DFT results

LAK on r²SCAN geometries gives an H atom (neighbours Zn at 1.77 Å (which has 4 O), In at 2.38 Å (5 O); nearest O at 2.29 and 2.43 Å) with the most spin in its sphere at interstitial H (charge 0; as H on metal; nearest metals Zn at 1.8 Å, In at 2.4 Å, Zn at 2.6 Å, In at 2.7 Å and Zn at 2.8 Å) in low-density amorphous structure of InGaZnO4 at 5.24 grams per cubic centimetre (remark: a learned potential made the glass; the structure isn't a minimum in HSE06; this form is never the stable one in HSE06) an isotropic ¹H hyperfine coupling of 810 MHz, a principal ¹H hyperfine value (smallest in size) of 806 MHz, a principal ¹H hyperfine value (middle in size) of 809 MHz and a principal ¹H hyperfine value (largest in size) of 816 MHz.
HSE06 on r²SCAN geometries predicts that an H atom (neighbours Ga at 1.68 Å (which has 4 O), Ga at 1.68 Å (4 O); nearest O at 2.39 and 2.55 Å) at an O vacancy holding one H (charge 0; as H on metal; the missing O was bonded to 3 Ga; nearest metals Ga at 1.5 Å, Ga at 2.0 Å, Ga at 2.7 Å, Zn at 2.8 Å and Zn at 3.4 Å) in gallium zinc oxide (amorphous, 2 Ga per 1 Zn) (remark: not checked against measurements; a learned potential made the glass; this form is never the stable one in HSE06) has an isotropic ¹H hyperfine coupling of 5.8 MHz, a principal ¹H hyperfine value (smallest in size) of 4.3 MHz, a principal ¹H hyperfine value (middle in size) of 4.9 MHz and a principal ¹H hyperfine value (largest in size) of 8.3 MHz.
LAK on r²SCAN geometries gives an H atom (neighbours Ga at 1.78 Å (which has 5 O); nearest O at 2.40 and 2.46 Å) with the most spin in its sphere at interstitial H (charge 0; as H on metal; nearest metals Ga at 1.8 Å, Ga at 2.5 Å, Zn at 2.7 Å, Zn at 3.1 Å and Zn at 3.3 Å) in amorphous indium gallium zinc oxide with an atomic ratio of In:Ga:Zn = 1:3:6 (remark: a learned potential made the glass; this form is never the stable one in HSE06) an isotropic ¹H hyperfine coupling of 870 MHz, a principal ¹H hyperfine value (smallest in size) of 866 MHz, a principal ¹H hyperfine value (middle in size) of 868 MHz and a principal ¹H hyperfine value (largest in size) of 874 MHz.
r2SCAN predicts that an H atom (neighbours Ga at 1.98 Å (which has 3 O); nearest O at 2.51 and 2.60 Å; H at 0.843 Å) at an O vacancy holding two H (charge +1; as H2; the missing O was bonded to 3 Ga; nearest metals Ga at 1.8 Å, Ga at 2.2 Å, Ga at 2.3 Å, Ga at 3.3 Å and In at 3.4 Å) in indium gallium oxide (amorphous, 1 In per 1 Ga) (remark: not checked against measurements; a learned potential made the glass; it may ionize in a larger cell; this form is never the stable one in HSE06) has an isotropic ¹H hyperfine coupling of 48.6 MHz, a principal ¹H hyperfine value (smallest in size) of 32.0 MHz, a principal ¹H hyperfine value (middle in size) of 33.8 MHz and a principal ¹H hyperfine value (largest in size) of 79.9 MHz.
r2SCAN gives an H that isn't a hydroxyl's at an O vacancy holding one H (charge 0; with one electron trapped on metals) in gallium zinc oxide (amorphous, 5 Ga per 1 Zn) (remark: not checked against measurements; a learned potential made the glass; such forms are almost never the stable ones; some sites may ionize in a larger cell; some sites aren't minima in HSE06) an isotropic ¹H hyperfine coupling (mean over 21 sites) of 96 MHz, an isotropic ¹H hyperfine coupling (lowest of 21 sites) of -1 MHz, an isotropic ¹H hyperfine coupling (highest of 21 sites) of 273 MHz, a scatter (1σ) of the isotropic ¹H hyperfine coupling (over 21 sites) of 80 MHz, an isotropic ¹H hyperfine coupling (mean over the 3 sites where it's bonded to 1 Ga) of 42 MHz and an isotropic ¹H hyperfine coupling (mean over the 13 sites where it's bonded to 2 Ga) of 108 MHz.
HSE06 on r²SCAN geometries gives an H atom (neighbours Zn at 1.76 Å (which has 4 O), Zn at 1.89 Å (4 O); nearest O at 2.27 and 2.30 Å) with the most spin in its sphere at interstitial H (charge 0; as H on metal; nearest metals Zn at 1.8 Å, Zn at 1.9 Å, Ga at 2.5 Å, Ga at 3.2 Å and Zn at 3.5 Å) in gallium zinc oxide (amorphous, 1 Ga per 1 Zn) (remark: a learned potential made the glass; the structure isn't a minimum in HSE06; this form is never the stable one in HSE06) an isotropic ¹H hyperfine coupling of 920 MHz, a principal ¹H hyperfine value (smallest in size) of 917 MHz, a principal ¹H hyperfine value (middle in size) of 921 MHz and a principal ¹H hyperfine value (largest in size) of 923 MHz.
r2SCAN predicts that an H atom (neighbours Ga at 1.54 Å (which has 3 O), Ga at 1.93 Å (4 O); nearest O at 2.38 and 2.50 Å) at an O vacancy holding one H (charge 0; as H on metal; the missing O was bonded to 3 Ga; nearest metals Ga at 1.4 Å, Ga at 1.8 Å, Ga at 2.6 Å, Ga at 3.4 Å and Ga at 3.5 Å) in amorphous Ga2O3 (remark: not checked against measurements; a learned potential made the glass; this form is never the stable one in HSE06) has an isotropic ¹H hyperfine coupling of 2.8 MHz, a principal ¹H hyperfine value (smallest in size) of 1.2 MHz, a principal ¹H hyperfine value (middle in size) of 1.6 MHz and a principal ¹H hyperfine value (largest in size) of 5.5 MHz.